AgAuO2 (space group P21/c) by DFT-HSE06 → computed electronic band gap 1.8 eV
ScMn6GaGe5 (space group P-6m2) by DFT-r2SCAN → ρ_calc 7.21 g/cm3, energy above the convex hull of competing phases 19 meV/atom, energy of cohesion 3.79 eV atom⁻¹, Fermi-level density of states 0.38 per eV per atom